At the r²SCAN+rVV10 level, Ca3PdN in Pm-3m, No. 221 shows a bulk modulus of 62 GPa.